{"compound": "PdNi₂PtLa₄", "space_group": "Pmm2", "method": "r²SCAN", "average distance from Ni to its 9 nearest neighbors [Å]": 3.021}
{"compound": "NiCu₅Sc₂Ge", "space_group": "Cm", "method": "r²SCAN", "average distance from Ni to its 9 nearest neighbors [Å]": 2.513, "average distance from Cu to its 9 nearest neighbors [Å]": 2.575}
{"compound": "CoNiIn6", "space_group": "Pmn21", "method": "r²SCAN", "average distance from Ni to its 9 nearest neighbors [Å]": 2.703}
{"compound": "SnNi₆Sr₂", "space_group": "C2/m", "method": "r²SCAN", "average distance from Ni to its 9 nearest neighbors [Å]": 2.691}